Computed values

Within LAK on r2SCAN geometries, an O atom (bonded to 1 In, 1 Ga and 1 Zn; 3.92 Å from the defect) at an O vacancy (charge 0; the missing O was bonded to 2 In and 2 Zn; nearest metals Zn at 1.5 Å, Zn at 1.9 Å, In at 1.9 Å, In at 2.4 Å and Ga at 3.5 Å) in a-InGaZnO4 cooled at a rate of 270 × 10¹² K/s (remark: such values missed their lab check; a learned potential made the glass; the sign means little, as η is near 1) is found to have a ¹⁷O NMR quadrupolar coupling parameter C_Q of -4.77 MHz.